Within r2SCAN meta-GGA, interstitial O in a stack of monoclinic HfO2(010) between TiN(001) electrodes with 3.7 more O per nm² (2.3 Å inside the electrode from interface 1, 9.4×10¹³ per cm²) (remark: one site in one model; the defect moves or rebonds away from this site) is found to have a shortest bond distance from the O atom, to a neighboring Ti of 2.05 Å and a Bader charge of the O atom of -1.39 e.